{"formula": "LuSc2InN4", "sg": "Pmmm, No. 47", "xc": "GGA-PBEsol", "formation energy per atom [eV atom⁻¹]": -1.4}
{"formula": "TiTa2C2", "sg": "Immm, No. 71", "xc": "HSE", "formation energy per atom [eV atom⁻¹]": -0.8}
{"formula": "K2BeGeTe4", "sg": "I-4, No. 82", "xc": "PET-OMat-S (machine-learned potential)", "formation energy per atom [eV atom⁻¹]": -0.6}
{"formula": "AgCuCdSnSe4", "sg": "I-4", "xc": "r²SCAN+rVV10", "formation energy per atom [eV atom⁻¹]": -0.4}
{"formula": "MgCrO4", "sg": "Cmcm", "xc": "vdW-DF-cx", "formation energy per atom [eV atom⁻¹]": -2.3, "measured": "MgCrO4 (phase not stated): formation enthalpy -321.1 kcal/mol (298 K)"}
{"formula": "In4GaN5", "sg": "Imm2", "xc": "optB88-vdW", "remark": "doubtful: it includes the strain energy of another functional's geometry", "formation energy per atom [eV atom⁻¹]": -0.2}
{"formula": "NaLuS2", "sg": "R-3m, No. 166", "xc": "r²SCAN", "formation energy per atom [eV atom⁻¹]": -2.1}
{"formula": "Li2PbSnCl6", "sg": "R3, No. 146", "xc": "r²SCAN", "formation energy per atom [eV atom⁻¹]": -1.6}
{"formula": "Ti4GaSi", "sg": "I422, No. 97", "xc": "r²SCAN", "formation energy per atom [eV atom⁻¹]": -0.5}
{"formula": "ZnPt2Ga", "sg": "I4/mmm, No. 139", "xc": "mBEEF", "formation energy per atom [eV atom⁻¹]": -0.6}
{"formula": "Nb2CSi", "sg": "P63/mmc, No. 194", "xc": "r²SCAN", "formation energy per atom [eV atom⁻¹]": -0.6}
{"formula": "AlPt2In", "sg": "Pmm2, No. 25", "xc": "BLYP", "formation energy per atom [eV atom⁻¹]": -0.8}
{"formula": "WAg2Cu", "sg": "P4/mmm, No. 123", "xc": "r²SCAN", "formation energy per atom [eV atom⁻¹]": 0.5}
{"formula": "Lu2Si2O7", "sg": "C2/m", "xc": "vdW-DF-C09", "remark": "doubtful: it includes the strain energy of another functional's geometry", "formation energy per atom [eV atom⁻¹]": -3.3}
{"formula": "Ti2PtAl5", "sg": "Cmmm, No. 65", "xc": "optB88-vdW", "formation energy per atom [eV atom⁻¹]": -0.6}
{"formula": "CaYPt4Zn2", "sg": "P-6m2, No. 187", "xc": "BLYP", "formation energy per atom [eV atom⁻¹]": -1.0}
{"formula": "HfNbSi", "sg": "Ima2", "xc": "PET-OMat-S (machine-learned potential)", "formation energy per atom [eV atom⁻¹]": -0.7}
{"formula": "V3B4", "sg": "Immm, No. 71", "xc": "HSE", "formation energy per atom [eV atom⁻¹]": -0.9, "measured": "formation enthalpy -486.6 kJ/mol (298 K)"}
{"formula": "HfRhPdCu", "sg": "Pmmm, No. 47", "xc": "r²SCAN+D3(BJ)-ATM", "formation energy per atom [eV atom⁻¹]": -0.7}
{"formula": "Hf2SnSSe5", "sg": "P3m1, No. 156", "xc": "r²SCAN+D3(BJ)", "formation energy per atom [eV atom⁻¹]": -1.2}
{"formula": "Mn3RuSn8", "sg": "P422, No. 89", "xc": "GGA-PBEsol", "formation energy per atom [eV atom⁻¹]": -0.1}
{"formula": "PbAgBi", "sg": "P63mc, No. 186", "xc": "GGA-PBEsol", "formation energy per atom [eV atom⁻¹]": 0.1}
{"formula": "delta-Pd2Al3", "sg": "P-3m1, No. 164", "xc": "optB88-vdW", "formation energy per atom [eV atom⁻¹]": -0.8}
{"formula": "TlHfS2Cl", "sg": "P21/m, No. 11", "xc": "MS2", "remark": "doubtful: it includes the strain energy of another functional's geometry", "formation energy per atom [eV atom⁻¹]": -1.4}
{"formula": "Nb2Ti2CN", "sg": "Pm, No. 6", "xc": "WC", "remark": "doubtful: it includes the strain energy of another functional's geometry", "formation energy per atom [eV atom⁻¹]": -1.0}
{"formula": "AgZn2Ga", "sg": "R3m", "xc": "GGA-PBEsol", "formation energy per atom [eV atom⁻¹]": 0.0}
{"formula": "Y2CoRh2Ge", "sg": "C2/m, No. 12", "xc": "MS2", "remark": "doubtful: it includes the strain energy of another functional's geometry", "formation energy per atom [eV atom⁻¹]": -0.7}
{"formula": "Ba3As2Sb", "sg": "P-62m, No. 189", "xc": "GGA-PBEsol", "formation energy per atom [eV atom⁻¹]": -1.0}
{"formula": "Ti3C2", "sg": "P-3m1, No. 164", "xc": "PET-MAD-S 1.6 (machine-learned potential)", "formation energy per atom [eV atom⁻¹]": -0.9}
{"formula": "Na3YP2O8", "sg": "C2/m", "xc": "r²SCAN", "formation energy per atom [eV atom⁻¹]": -2.8}
{"formula": "AlAsS4", "sg": "I-4, No. 82", "xc": "HSE", "remark": "doubtful: it includes the strain energy of another functional's geometry", "formation energy per atom [eV atom⁻¹]": -0.5}
{"formula": "LaScCo4Ni2C2", "sg": "I4/mmm, No. 139", "xc": "r²SCAN", "formation energy per atom [eV atom⁻¹]": 0.0}